DFT results

Task: estimate the r2SCAN+D3(BJ) result for a two-dimensional crystal of VHf2Se3Te3 (space group Cm) (thickness 1 layer).
Answer: theoretical band gap 0.00 eV

Q: What does HISS give for a slab model of the (001) surface of In4Ni4Ca3 (approximately 8 Å thick, indexed in the unit cell of the ordered structure)?
A: The theoretical band gap is 0.00 eV.

Q: What does HSE12 give for CsKNa2Te2 (space group P-3m1)?
A: The theoretical band gap is 2.98 eV.

Task: estimate the vdW-DF2 result for AlGaPAs (space group Cm).
Answer: theoretical band gap 0.58 eV

Task: estimate the HISS result for Cu3NiCo(11-20) surface (space group R3m) (d_slab = 6.2 Å).
Answer: theoretical band gap 0.00 eV

Task: estimate the HISS+SOC result for a slab model of the (100) surface of Al3IrLa (ca. 9 Å thick, outermost aluminum exchanged for germanium).
Answer: theoretical band gap 0.00 eV

Q: What does HSE06 give for the (11-20) surface of K4BeP2 (space group R-3m) (13.8 Å film)?
A: The theoretical band gap is 1.05 eV.

Q: What does HSE06 give for AlAgSiTe3Se (space group P1)?
A: The theoretical band gap is 2.24 eV.